First-principles data

a-Ga-Zn-O (cation ratio Ga:Zn = 1:2), O atom (bonded to 4 Zn; to 5 Zn without the defect; 3.67 Å from the defect) at interstitial H (charge +1; as a hydroxyl; nearest metals Zn at 2.5 Å, Zn at 2.5 Å, Zn at 2.5 Å, Zn at 2.8 Å and Zn at 2.8 Å) / r²SCAN (remark: such values missed their lab check; a learned potential made the glass) / electric quadrupole coupling constant C_Q of the O-17 nucleus: 2.72 MHz / electric-field-gradient (EFG) asymmetry η: 0.38
a-Ga-Zn-O (cation ratio Ga:Zn = 1:1), O atom (bonded to 1 Ga and 2 Zn; 2.13 Å from the defect) at an O vacancy holding two H (charge +2; as one H on metal and a hydroxyl; the missing O was bonded to 2 Ga and 1 Zn; nearest metals Ga at 1.5 Å, Zn at 2.4 Å, Ga at 2.5 Å, Zn at 3.1 Å and Zn at 3.3 Å) / LAK on r²SCAN geometries (remark: such values missed their lab check; a learned potential made the glass) / electric quadrupole coupling constant C_Q of the O-17 nucleus: 3.76 MHz
a-In-Zn-O (cation ratio In:Zn = 1:3), O atom (bonded to 2 In and 1 Zn; 3.97 Å from the defect) at an O vacancy with one H 2.2 Å away (charge -1; as H on metal; the missing O was bonded to 1 In and 3 Zn; the metals nearest to the vacant site are Zn at 1.6 Å, In at 1.9 Å, Zn at 2.1 Å, Zn at 2.2 Å and Zn at 3.2 Å) / LAK on r²SCAN geometries (remark: such values missed their lab check; a learned potential made the glass; the structure isn't a minimum in HSE06; it may ionize in a larger cell; metals trap two of the electrons, and in HSE06 such forms are almost never as stable as charge +1; the sign means little, as η is near 1) / electric quadrupole coupling constant C_Q of the O-17 nucleus: 3.58 MHz
a-In-Ga-O (cation ratio In:Ga = 3:1), O atom (bonded to 3 In; 3.67 Å from the defect) at an O vacancy (charge +2; the missing O was bonded to 3 In and 1 Ga; nearest metals Ga at 2.0 Å, In at 2.3 Å, In at 2.7 Å, In at 2.8 Å and In at 3.1 Å) / r²SCAN (remark: such values missed their lab check; a learned potential made the glass) / electric quadrupole coupling constant C_Q of the O-17 nucleus: 5.55 MHz / electric-field-gradient (EFG) asymmetry η: 0.20
a-In-Zn-O (cation ratio In:Zn = 2:1), O atom (bonded to 2 In and 2 Zn; 2.94 Å from the defect) at interstitial H (charge -1; as a hydroxyl; nearest metals Zn at 2.4 Å, Zn at 2.7 Å, Zn at 2.7 Å, In at 2.8 Å and In at 2.9 Å) / LAK on r²SCAN geometries (remark: such values missed their lab check; a learned potential made the glass; it may ionize in a larger cell; metals trap two of the electrons, and in HSE06 such forms are almost never as stable as charge +1; includes a lasting rearrangement of the glass) / electric quadrupole coupling constant C_Q of the O-17 nucleus: -2.87 MHz
a-In-Ga-O (cation ratio In:Ga = 1:2), O atom (bonded to 1 In and 2 Ga at 1.86 to 2.13 Å), quenched structure 8, no defects / LAK on r²SCAN geometries (remark: such values missed their lab check; a learned potential made the glass) / electric quadrupole coupling constant C_Q of the O-17 nucleus: 5.00 MHz
amorphous Ga-Zn oxide (Ga:Zn = 5:1), O atom (bonded to 2 Ga and 1 Zn; 3.34 Å from the defect) at an O vacancy (charge +2; the missing O was bonded to 3 Ga; nearest metals Ga at 2.2 Å, Ga at 2.5 Å, Ga at 2.6 Å, Ga at 3.1 Å and Zn at 3.1 Å) / r²SCAN (remark: such values missed their lab check; a learned potential made the glass) / electric quadrupole coupling constant C_Q of the O-17 nucleus: 5.46 MHz / electric-field-gradient (EFG) asymmetry η: 0.59
amorphous In-Ga-Zn oxide (In:Ga:Zn = 1:4:1), O atom (bonded to 2 Ga and 1 Zn; to 2 Ga and 2 Zn without the defect; 1.90 Å from the defect) at an O vacancy holding two H (charge +2; as one H on metal and a hydroxyl; the missing O was bonded to 1 In, 1 Ga and 1 Zn; nearest metals Ga at 2.1 Å, Zn at 2.2 Å, In at 2.7 Å, Ga at 2.8 Å and Zn at 3.1 Å) / HSE06 on r²SCAN geometries (remark: such values missed their lab check; a learned potential made the glass) / electric quadrupole coupling constant C_Q of the O-17 nucleus: 4.71 MHz
a-In-Zn-O (cation ratio In:Zn = 1:2), O atom (bonded to 1 In and 3 Zn; 3.92 Å from the defect) at interstitial H (charge -1; as a hydroxyl; nearest metals Zn at 2.3 Å, In at 2.4 Å, Zn at 2.5 Å, Zn at 2.6 Å and In at 3.1 Å) / HSE06 on r²SCAN geometries (remark: such values missed their lab check; a learned potential made the glass; it may ionize in a larger cell; metals trap two of the electrons, and in HSE06 such forms are almost never as stable as charge +1; includes a lasting rearrangement of the glass; the sign means little, as η is near 1) / electric quadrupole coupling constant C_Q of the O-17 nucleus: -3.24 MHz
a-Ga-Zn-O (cation ratio Ga:Zn = 1:5), O atom (bonded to 4 Zn at 1.93 to 2.12 Å), quenched structure 5, no defects / r²SCAN with semicore states (remark: such values missed their lab check; a learned potential made the glass) / electric quadrupole coupling constant C_Q of the O-17 nucleus: 2.08 MHz
amorphous InGaZnO4 of low density (4.75 g/cm³), O atom (bonded to 2 In and 2 Zn; 2.73 Å from the defect) at an O vacancy holding two H (charge 0; as two H on metals; the missing O was bonded to 1 In and 3 Zn; nearest metals Zn at 1.8 Å, In at 1.9 Å, Zn at 2.0 Å, Zn at 3.2 Å and Zn at 3.2 Å) / LAK on r²SCAN geometries (remark: such values missed their lab check; a learned potential made the glass; includes a lasting rearrangement of the glass) / electric quadrupole coupling constant C_Q of the O-17 nucleus: -1.96 MHz
a-In-Ga-O (cation ratio In:Ga = 1:1), O atom (bonded to 1 In and 2 Ga; to 1 In and 3 Ga without the defect; 1.51 Å from the defect) at an O vacancy (charge +2; the missing O was bonded to 1 In and 2 Ga; nearest metals Ga at 1.8 Å, Ga at 2.3 Å, In at 2.5 Å, In at 3.1 Å and In at 3.4 Å) / HSE06 on r²SCAN geometries (remark: such values missed their lab check; a learned potential made the glass) / electric quadrupole coupling constant C_Q of the O-17 nucleus: 4.13 MHz